Computed values

When a free-standing (-111) slab of monoclinic (P21/c) ZrO2 with 6 cation layers (clean surfaces, 2 Y substituting for Zr and 1 O vacancy per 44 Å² cell, dopants in the subsurface (second) cation layer) is calculated with PBEsol on r2SCAN+rVV10 geometries (remark: not checked against measurements; includes a move of the O vacancy to the surface), the energy of solution of cubic bixbyite Y2O3 with formation of monoclinic ZrO2 is 0.155 eV per Y and the Δ(E_vac,near − E_vac,far) on doping (faces near to and far from the dopants) is -0.38 eV.